Computed values

CdCl2(0001)/Ag2BaS2(0001)
functional: r2SCAN+rVV10 with HSE06 band edges
valence offset (film less substrate): -3.61 eV
conduction offset (film less substrate): -0.732 eV